formula & case & theory & remark & molecular adsorption energy (negative if bound) [eV] \\
\hline
clean Ru(0001) & dicarbonyl(cyclopentadienyl)(ethyl)ruthenium adsorbed on a full inhibitor layer of aniline (bound by aniline → C6H6N* + ½ H2; 1.9 per nm²), surface cell area 1.57 nm² & optB88-vdW//r2SCAN+rVV10 & not checked against measurements & -1.44 \\
amorphous Ta2O5 with 4.7 OH per nm² & tetrakis(tert-butoxo)hafnium adsorbed, 1.27 nm² cell & optB88-vdW//r2SCAN+rVV10 & not checked against measurements; crowded by its periodic images; one patch of a glass that a learned potential made; the slab has a lower form & -2.67 \\